free-standing (001) slab of antipolar orthorhombic (Pbca) HfO2 with 6 cation layers, clean film indexed on a 10.0 × 5.2 × 5.0 Å cell, 1 La_Hf with 1 interstitial H per 52 Å² surface supercell, dopants in the outer cation layer by r²SCAN+rVV10 (remark: not checked against measurements) -> mean effective coordination number of La 5.5, mean bond length of La 2.417 Å, mean Bader charge of La 2.17 e, shortest distance from La to H 3.11 Å, mean change in the bond vectors far from the dopants 0.00 Å